Simulation summary

ordered Hg₀.₅Zn₀.₅S (P3m1); DFT (PBEsol); volume: 22 Å³/atom
SnGe₂(11-20) surface (P3m1), hydrogen-terminated film, 4.3 Å thick; DFT (PBEsol); electron affinity: 3.3 eV
yttrium orthotantalate(010) surface (P2₁/c), 4.9 Å thin film; revTPSS; ionization potential: 7.6 eV
NiCoS₂(10-10) surface (P-3m1), 8.7 Å thin film; DFT (PBEsol); calculated band gap: 0.0 eV